DFT results

compound; space group; case; theory; remark; result
AgSb3; R-3m; neutral N interstitial, 52-atom cell; AM05; -; density of states N(E) averaged over approximately EF ± 0.4 eV 0.466 states/eV per atom
L10 CoPt; #123; antimony on the cobalt site, site fraction 1/16; DFT (r2SCAN); doubtful: the cells may be in different spin or electronic states, so their differences needn't come from the stated change; substitution energy 0.08 eV